Computed values

| Formula | Case | Method | Remark | Relative contribution of the named vibration to the band [%] |
|---|---|---|---|---|
| β-phase Si₃N₄ (0001) surface with areal densities of 6.0 NH₂/nm² and 6.0 NH/nm² | band of the rock of CH3 bonded to C (mixed with the rock of CH2 bonded to C and Ru; the lower in wavenumber of 2 such; 2 modes per cell) at the reacting site after the step Ru(dmbd)(CO)3 → Ru(dmbd)(CO)2* + CO (dmbd = 2,3-dimethylbutadiene), lateral cell size 1.5 nm² | r2SCAN+rVV10 | the product may have lower forms | 55 |
| Q³ α-cristobalite SiO₂(101) surface (4.9 SiOH nm⁻²) | band of the bend of OH bonded to Si (mixed with the motion of the slab's own bonds; Si-O stretch of OH bonded to Si; the lower in wavenumber of 2 such; 2 modes per cell) at the reacting site after the step O-H* + HfCl4 → O-HfCl3* + HCl, lateral cell size 1.6 nm² | r2SCAN+rVV10 | the product may have lower forms; less sure, as it couples to atoms that were held | 66 |
| amorphous InGaZnO4 with 6.9 OH per nm² | band of the bend of OH bonded to two Zn (mixed with the bend of OH bonded to Ga and Zn; the higher in wavenumber of 2 such; 2 modes per cell) at the reacting site after the step O-H* + O-AlCl2* → (O)2AlCl* + HCl (earlier: AlCl3 monomer binds at O-H and loses Cl as HCl), 1.2 nm² cell | r2SCAN+rVV10 | one small patch, and a learned potential made the glass; other bonds also changed, which the equation doesn't show; the product may have lower forms | 43 |
| (110)-oriented silicon with hydrogen surface termination outside the reaction site | band of the Si-Si stretch of SiH2 bonded to two Si (mixed with the Si-Si stretch of SiH3 bonded to Si; one mode per cell) at the reacting site before the step Si2H5* → SiH* + SiH4(g) (at two bonded surface atoms (Si-Si2H5 and Si-H)), lateral cell size 1.3 nm² | r2SCAN+rVV10 | less sure, as it couples to atoms that were held | 50 |
| bare (0001)-oriented Ru | band of the rock of CH3 bonded to C (mixed with the Ru-O stretch of O bonded to C and Ru; skeletal bend at C bonded to two C, O and Ru; the lower in wavenumber of 2 such; one mode per cell) at the reacting site after the step Cu(acac)2 → Cu(acac)* + acac*, lateral cell size 1.0 nm² | r2SCAN+rVV10 | the product may have lower forms | 21 |